Pb2Sn2S2TeSe (No. 6) (+2.4% uniaxial strain along [100], other dimensions held) was studied in r2SCAN+rVV10, where its theoretical bandgap equals 0.9 eV.